Calculated properties

## ZnSn₂MgO₄ in P4/nmm, at 2 GPa
PBE+D3(BJ) results
computed smallest direct gap: 1.518 eV

## B₂NP in P6̄m2
PBE+D3(BJ) results
computed smallest direct gap: 0.453 eV

## GaTe, sheet, on the lattice of GaSe
HSEsol results
computed smallest direct gap: 2.964 eV

## InNaBr₄ in P3m1
PBE+D3(BJ) results
remark: doubtful: the gap is so narrow that the bands may be crossed or inverted
computed smallest direct gap: 0.128 eV

## Ca₃SO₆ in P2₁/m, with the lattice vectors of Pb₃SO₆
HSE06@PBE results
computed smallest direct gap: 3.991 eV

## dipotassium triselenide in Cmc2₁, -2% (010) biaxial strain
HSE06@PBE results
computed smallest direct gap: 1.397 eV

## CdGe₂I₆ in P3̄m1, shear strain of +0.75% between the [112̄0] and [11̄00] directions
HSE06@PBE results
computed smallest direct gap: 2.748 eV

## WZ aluminium arsenide
PBE results
computed smallest direct gap: 1.663 eV
experiment: AlAs (zincblende, F-43m): smallest direct gap = 2.95 eV (300 K)

## calcium dicarbide-III in C2/m
r2SCAN+D4 results
computed smallest direct gap: 3.114 eV

## MgGe₂ZrO₅ in P3m1, +1.5% (0001) biaxial strain, out-of-plane dimension fixed
optB88-vdW results
computed smallest direct gap: 1.196 eV

## diindium pentatelluride in I4/m
PBE results
computed smallest direct gap: 1.215 eV

## SiCO₄ in C222₁, uniaxial [001] strain of -3.6%, laterally clamped
PBEsol results
computed smallest direct gap: 6.530 eV